DFT results

Compound; Symmetry; System; Method; Remark; Result; observed
TiNiP; P63/mmc; -; PET-OMat-S (machine-learned potential); -; ΔHf -0.91 eV atom⁻¹; -
ZrOTe; P4/nmm, No. 129; -; HSE; -; calculated direct band gap 1.629 eV; -
HfSi; P63/mmc, No. 194; -; HSE; doubtful: it includes the strain energy of another functional's geometry; ΔHf -0.19 eV atom⁻¹; HfSi (Pnma): formation enthalpy = -142 kJ/mol (298 K)
cubic BaZrO3; Pm-3m, No. 221; uniaxially strained by +1% along [001]; r²SCAN; -; "lowest optical phonon frequency at Γ (imaginary shown as negative) 94.81 cm-1; average electronic part of the relative permittivity 4.483; polarization-averaged long-wavelength refractive index 2.117; Δn (ne − no) -0.004"; unstrained BaZrO3 (Pm-3m): electronic permittivity = 4
Hf2PtS5Se; P3m1, No. 156; uniaxially strained by -1% along [1-100]; r2SCAN+D3(BJ)-ATM; -; volume 21.6 A^3/atom; -
AgRhPbS4; Imma; -; PBE0-1/3; -; calculated direct band gap 1.914 eV; -
RbAgS; P-6m2, No. 187; -; MACE-MPA-0 (machine-learned potential); -; "arithmetic mean of the Voigt and Reuss shear moduli 16.89 GPa; Hill-averaged Young's modulus 43.12 GPa; elastic stiffness coefficient c11 75.43 GPa; elastic stiffness coefficient c12 38.22 GPa; elastic stiffness coefficient c13 13.01 GPa; elastic stiffness coefficient c33 38.16 GPa"; -
Ag2AlInSeS3; P1, No. 1; -; DFT-LDA; -; hole effective mass (harmonic mean over directions) 0.417 m0; -
Sc3AlSi2; Immm, No. 71; +3.38% shear, axes [100] and [010]; r²SCAN; -; "electronic density of states near the Fermi level (within about 0.2 eV) 0.549 states/eV per atom; strain energy Es 7.015 meV per atom; shear stress σs 3.543 GPa"; -
Ba2CaSbBr2Cl; P4/mmm, No. 123; -; rev-vdW-DF2; -; "elastic stiffness coefficient c13 6.55 GPa; elastic stiffness coefficient c33 77.48 GPa; elastic stiffness coefficient c44 9.84 GPa; Voigt-Reuss-Hill Poisson ratio ν_VRH 0.247; longitudinal sound velocity vl (polycrystalline) 3.560 km/s; transverse wave speed cT in a polycrystalline solid 2.064 km/s"; -
Rh2Ni3; Immm, No. 71; -0.5% (100) biaxial strain; DFT-LDA; -; magnetization M 0.00 Bohr magnetons per atom; -
Ta2WIr; Fm-3m, No. 225; -; rSCAN; -; calculated bandgap 0.00 eV; -